- K3LiU2Se6 [C2/m]: r2SCAN+rVV10 site moments (U) 2.04 μB
- Ag6ReF12 [R-3]: DFT (r2SCAN) site moments (Ag) -0.15 μB, site moments (Re) 1.13 μB
- Fr2NaPuAt6 [Fm-3m]: r2SCAN+rVV10 site moments (Pu) 4.91 μB
- LuNiO3 [Imma]: r2SCAN+U site moments (Ni) 1.14 μB [measured: LuNiO3 (monoclinic P21/n, P21/c): ordered moment = 1.4 μB (for Ni, larger-moment Ni site, charge-ordered)]
- CoFeCrO4 [P4_122]: r2SCAN+U site moments (Co) -2.47 μB, site moments (Fe) 3.99 μB
- PbPaCl6 [C2/m]: r2SCAN+rVV10 site moments (Pa) 0.92 μB
- Cs2KPa2O7 [I4/mmm]: DFT (r2SCAN) site moments (Pa) 0.04 μB
- CaRh2Cu4 [I4/mmm]: DFT (r2SCAN) site moments (Rh) 0.54 μB
- Fe3CrSn2(PO4)6 [R3]: r2SCAN+U site moments (Cr) -2.35 μB
- Mn3Co [P4/mmm]: DFT (r2SCAN) site moments (Co) 1.56 μB
- PuNiAs [P63/mmc]: DFT (r2SCAN) site moments (Pu) 4.90 μB, site moments (Ni) -0.27 μB, site moments (As) -0.08 μB
- CaRh2PdB [P4/mmm]: DFT (r2SCAN) site moments (Rh) 0.20 μB, site moments (Pd) 0.11 μB